Q: What does DFT (r2SCAN) give for Dy$_{2}$Pd$_{2}$Si$_{3}$ [Cmcm, #63]?
A: The average volume per atom is 17.9 Å3/atom.

Task: estimate the DFT (r2SCAN) result for Ir2Si [Pnma].
Answer: net spin moment 0.00 μ_B/atom